Simulation summary

vdW-DF3-opt2 gives Sr3PdGa3 (P-1) a density of states within about 0.4 eV of the Fermi level of 0.742 states/eV per atom.
DFT-LDA predicts that NpFe2Si2 (I4/mmm) has a density of states within about 0.4 eV of the Fermi level of 1.804 states/eV per atom, a spin polarisation near the Fermi level of 62.69 % and a largest spin moment on one atom of 3.014 μB.
optB88-vdW gives Hf3CN2 (P4/mmm, #123) a density of states within about 0.4 eV of the Fermi level of 0.250 states/eV per atom.
optB88-vdW gives Si7C (Cm, #8) a density of states within about 0.4 eV of the Fermi level of 0.080 states/eV per atom.
mBEEF gives a neutral vacancy on the La sublattice (next to 3 P and 3 S) in La8P4S3 (C2/m, #12) (periodic cell with 30 atoms) a density of states within about 0.4 eV of the Fermi level of 0.493 states/eV per atom.
r²SCAN+SOC predicts that Pt replacing Ir in tetragonal VIr (1 of 16 replaced) has a density of states within about 0.4 eV of the Fermi level of 1.007 states/eV per atom.
r2SCAN meta-GGA predicts that Zr replacing Ti in TiAuAl2 (P4/mmm, #123) (25% Zr doping) has a density of states within about 0.4 eV of the Fermi level of 0.431 states/eV per atom.
HSE06 hybrid DFT predicts that MnCo3Fe6Ni6 (I4mm) has a density of states within about 0.4 eV of the Fermi level of 0.330 states/eV per atom, a spin polarisation near the Fermi level of -35.22 % and a largest spin moment on one atom of 3.831 μB.
GGA-PBEsol predicts that vanadium replacing Ti (6-fold site) in Ti3Fe4P4 (Immm, #71) (1 of 9 replaced) has a density of states within about 0.4 eV of the Fermi level of 0.740 states/eV per atom.
r2SCAN meta-GGA predicts that PdAgSn4 (P4/mmm) (remark: doubtful) has a density of states within about 0.4 eV of the Fermi level of 0.445 states/eV per atom.
rev-vdW-DF2 gives Cd replacing Ga in Au9Ga2Bi (P6/mmm, #191) (1 of 6 replaced) a density of states within about 0.4 eV of the Fermi level of 0.309 states/eV per atom.
GGA-PBEsol gives a neutral vacancy on the Ir sublattice (next to 3 Cu and 9 Ir) in Ir3Cu (C2/m, #12) (periodic cell with 36 atoms) a density of states within about 0.4 eV of the Fermi level of 0.978 states/eV per atom.
GAM gives TiCoNi6 (P4/mmm, #123) a density of states within about 0.4 eV of the Fermi level of 1.074 states/eV per atom, a spin polarisation near the Fermi level of -71.58 % and a largest spin moment on one atom of 2.100 μB.
GGA-PBEsol gives Al replacing Co in HfCoSi (Pnma, #62) (25% Al doping) a density of states within about 0.4 eV of the Fermi level of 0.549 states/eV per atom.
r²SCAN+SOC gives Ba2Ti6O13 (C2/m, #12) a density of states within about 0.4 eV of the Fermi level of 0.303 states/eV per atom.
WC predicts that Cs3Bi2 (C2/c, #15) has a density of states within about 0.4 eV of the Fermi level of 0.883 states/eV per atom.